Compound	System	Theory	Remark	Result
hydroxylated h-La2O3(0001) with 10.0 OH nm⁻²	surface O atom (bonded to 2 La, and to Ta of the adsorbate; 0.1 Å above the adsorbate-free surface's top heavy atom) beside the adsorbed product of the step O-H* + Ta(NMe2)5 → O-Ta(NMe2)4* + HNMe2, 0.83 nm⁻² coverage	r²SCAN ΔSCF on r²SCAN+rVV10 geometries	its lab check passed, but had no case like this; one of several forms of this termination; the surface is metastable, as it has a lower form; the product may have lower forms; a little less sure, as it converged slowly	core-level O 1s binding energy (from the vacuum level of the adsorbate-free surface, calibrated to one measured line) 532.84 eV
hydroxylated ZnO(10-10) surface of wurtzite with 3.0 terminal OH, 3.0 bridging OH and 3.0 H2O molecules per nm²	surface O atom (bonded to H and Zn, and to Al of the adsorbate; donating an H bond to O; 0.1 Å above the adsorbate-free surface's top heavy atom) beside the adsorbed product of the step O-H* + AlCl3 → O-AlCl2* + HCl, 0.75 nm⁻² coverage	HSE06 ΔSCF on r²SCAN+rVV10 geometries	its lab check passed, but had no case like this; the product may have lower forms	core-level O 1s binding energy (from the vacuum level of the adsorbate-free surface, calibrated to one measured line) 536.35 eV; core-level O 1s binding-energy shift (relative to the substrate's own line) 1.40 eV
beta-Ga2O3 (010) (clean surface)	surface O atom (bonded to Ga, and to Si of the adsorbate; 0.3 Å above the adsorbate-free surface's top heavy atom) beside reacted SiHCl3 (split into Cl2HSi (on Ga and O) and Cl (on Ga)), 0.73 nm⁻² coverage	PBEsol ΔSCF on r²SCAN+rVV10 geometries	its lab check passed, but had no case like this; the surface is metastable, as it has a lower form; other products may be lower	core-level O 1s binding energy (from the vacuum level of the adsorbate-free surface, calibrated to one measured line) 537.97 eV; core-level O 1s binding-energy shift (relative to the substrate's own line) 1.55 eV
pristine (101) facet of anatase TiO2	O atom (bonded to C and Al, and to Ti of the surface) of intact adsorbed AlMe2(OiPr), 0.86 nm⁻² coverage	HSE06 ΔSCF on r²SCAN+rVV10 geometries	its lab check passed, but had no case like this	core-level O 1s binding energy (from the vacuum level of the adsorbate-free surface, calibrated to one measured line) 536.80 eV; core-level O 1s binding-energy shift (relative to the substrate's own line) 1.16 eV
α-cristobalite SiO2(101) surface with 4.9 single silanol groups per nm²	surface O atom (bonded to Si, and to Y of the adsorbate; 0.2 Å below the adsorbate-free surface's top heavy atom) beside the adsorbed product of the step O-Y(MeCp)2* + O3 → O-Y(MeCp)(MeCpO3)* (earlier: Y(MeCp)3 binds at O-H and loses MeCp as MeCpH), 0.61 nm⁻² coverage	r²SCAN ΔSCF on r²SCAN+rVV10 geometries	its lab check passed, but had no case like this; the product may have lower forms	core-level O 1s binding energy (from the vacuum level of the adsorbate-free surface, calibrated to one measured line) 535.93 eV; core-level O 1s binding-energy shift (relative to the substrate's own line) -2.04 eV; initial-state part of the O 1s shift (relative to the substrate's own line) -1.33 eV; final-state (screening) part of the O 1s shift (relative to the substrate's own line) -0.71 eV
OH-terminated m-HfO2(001) (7.6 bridging OH nm⁻²)	surface O atom (bonded to Mo of the adsorbate; 4.3 Å above the adsorbate-free surface's top heavy atom) beside reacted MoF6 (split into F5MoO (with O from the slab, on Hf) and F (on Hf)), 0.95 nm⁻² coverage	r²SCAN ΔSCF on r²SCAN+rVV10 geometries	its lab check passed, but had no case like this; other products may be lower; less sure, as electrons probably drifted into a level that the hole pulls down	core-level O 1s binding energy (from the vacuum level of the adsorbate-free surface, calibrated to one measured line) 537.50 eV; core-level O 1s binding-energy shift (relative to the substrate's own line) 2.20 eV; final-state (screening) part of the O 1s shift (relative to the substrate's own line) 0.37 eV